CuAg$_{2}$AsSe$_{4}$ (space group I$\bar{4}$)
functional: DFT-r2SCAN
E$_{f}$: -0.14 eV/atom

InY$_{6}$Si$_{2}$ (space group Immm)
functional: DFT-r2SCAN
E$_{f}$: -0.62 eV/atom

AlGa$_{17}$Ca$_{18}$Se$_{18}$S$_{27}$ (space group P3m1)
functional: vdW-DF-cx
E$_{f}$: -1.34 eV/atom

AuGeSe (space group Pbcn)
functional: r2SCAN+D4
E$_{f}$: -0.20 eV/atom